DFT results

cubic KTaO3, W_Ta defect, 1/8 substitution
functional: DFT-r2SCAN
remark: doubtful
total magnetic moment per cell: 0.331 Bohr magnetons
maximum local spin moment: 0.048 Bohr magnetons

NiSO4 (Cmcm), Ni_S (q = 0) defect, 36-atom host supercell, chemical potentials taken from the elemental phases
functional: DFT-PBEsol
remark: not the ground state
energy of formation: 5.0 eV

In7GaSe5S3 (P3m1)
functional: rVV10
elastic stiffness constant C33: 40.43 GPa
elastic stiffness constant C44: 7.96 GPa
Poisson's ratio from the Hill-averaged bulk and shear moduli: 0.298

BaSrAgSb (F-43m)
functional: DFT-PBEsol
median energy of optical transitions: 0.657 eV

HfZrW2C4 (C2/m)
functional: DFT-PBEsol
volume per atom: 11 Å3/atom

NbPdSi (Pnma), (1 1 0)-oriented surface, t_film = 4.9 Å
functional: HISS
calculated bandgap: 0.0 eV

BeZn3S2Se2 (R3m), (11-20)-oriented surface, t_film = 7.6 Å
functional: HSE03
IP: 6.5 eV

Cs3TaO4 (I-42m), (1 0 0)-oriented surface, t_film = 9.2 Å
functional: r²SCAN+D3(BJ)-ATM
surface formation energy: 0.4 J/m^2

Cu3ZnAl2 (Imma)
functional: DFT-PBEsol
N(E) within ~0.4 eV of EF: 0.191 states/eV per atom

Zr10Ga2Cd3In (Fmm2)
functional: PET-OMat-S (machine-learned potential)
volume per atom: 22 Å3/atom

Ba3SiI2 (Fddd), (010) surface, 3.5 Å film
functional: DFT-r2SCAN
surface formation energy: 0.3 J/m^2

ScNbPd14 (P4/mmm), Li_Pd defect (site 2 of 5), 1/28 substitution
functional: DFT-HSE06
ΔE_sub: -1.2 eV

TiTaNiAu (P4mm), Cu_Ni defect, 1/8 substitution
functional: DFT-r2SCAN
ΔE_sub: 0.5 eV

Ga3AlN4 (Fmm2), O_i (q = 0) defect, 32-atom host supercell, chemical potentials taken from the elemental phases
functional: DFT-r2SCAN
energy of formation: 1.7 eV

NbNi2Al3 (P4/mmm)
functional: DFT-r2SCAN
a-axis lattice constant: 2.870 Å
unit cell dimension c: 9.694 Å

LiBi3O4At2 (Amm2), (1 1 0)-oriented surface, t_film = 5.9 Å
functional: DFT-HSE06
electron affinity: 3.0 eV

GaP (P4_2/mnm), (0 0 1)-oriented surface, t_film = 7.7 Å
functional: DFT (LDA)
remark: doubtful: it includes the strain energy of another functional's geometry
surface formation energy: 0.9 J/m^2
experimental value: GaP (F-43m): surface energy 0.94 J/m² ((110) face, fracture energy, fracture experiments)

Nb, thin (001)-oriented layer, ~14 Å thick, outermost Nb replaced by Ta
functional: rMS-RPBEl
N(E) within ~0.2 eV of EF: 1.105 states/eV per atom

FeCoPt2 (Cm), (010) surface, 8.0 Å film
functional: DFT-PBEsol
N(E) within ~0.2 eV of EF: 1.011 states/eV per atom
spin polarisation near the Fermi level: -60.63 %
maximum local spin moment: 3.110 Bohr magnetons

orthorhombic GdMnO3, (0 0 1)-oriented surface, t_film = 10.6 Å
functional: DFT-r2SCAN
remark: not the ground state
surface formation energy: 1.2 J/m^2

Hf4ZrAl (P-6)
functional: PET-OMAD-S (machine-learned potential)
E_form: -0.1 eV atom⁻¹

AuGaTe2 (I-42d)
functional: DFT-PBEsol
GH: 20.58 GPa
Young's modulus (Voigt–Reuss–Hill average): 54.89 GPa
elastic stiffness constant C11: 72.97 GPa
elastic stiffness constant C12: 47.13 GPa
elastic stiffness constant C13: 46.33 GPa
elastic stiffness constant C33: 69.91 GPa

W2MoAl (P4_2/mmc), Zn_Al defect, 1/8 substitution
functional: DFT-r2SCAN
a-axis lattice constant: 4.984 Å
unit cell dimension c: 4.915 Å
average bond length at the dopant site (12 nearest neighbors): 2.769 Å
ΔV/V (per-atom volumes): -0.184 %

CaAuBi (R-3m), neutral Au-on-Bi antisite, 24-atom cell, from the pure elements
functional: DFT-r2SCAN
energy of formation: 0.6 eV

KAgF3 (Pnma), (001) surface, 12.0 Å film
functional: DFT (LDA)
remark: doubtful: it includes the strain energy of another functional's geometry
surface formation energy: 0.4 J/m^2

H4MnO2Br2 (C2/m), Te substituting for Br, 1 in 8
functional: DFT-PBEsol
remark: not the ground state
calculated widest band gap in the vicinity of the Fermi level: 0.771 eV
calculated occupied-unoccupied gap: 0.000 eV

Ti6C5, thin (110)-oriented layer, ~9 Å thick, outermost Ti replaced by Hf
functional: DFT-PBEsol
N(E) within ~0.2 eV of EF: 0.434 states/eV per atom

BaMnRuP2 (I-4m2), (1 0 0)-oriented surface, t_film = 5.8 Å
functional: DFT-r2SCAN
remark: doubtful: it includes the strain energy of another functional's geometry
surface formation energy: 1.3 J/m^2

Au5Cu3 (P4/mmm), (1 1 0)-oriented surface, t_film = 8.0 Å
functional: DFT-PBEsol
remark: doubtful
N(E) within ~0.2 eV of EF: 0.338 states/eV per atom

D022 TaPd3 (I4/mmm), Sn_Ta defect, x_Sn = 20%
functional: DFT-r2SCAN
N(E) within ~0.4 eV of EF: 0.387 states/eV per atom

Ruddlesden-Popper Sr3Mn2O7, v_O (q = 0) defect (site 2 of 3), 48 atoms per supercell
functional: DFT-r2SCAN
remark: not the ground state
mean outward NN displacement Δr around the defect: 0.140 Å
largest host-atom relaxation distance: 0.164 Å

Zr6CoSi2 (P31m), Zn substituting for Co, 1 in 6
functional: DFT-r2SCAN
ΔE_sub: -0.1 eV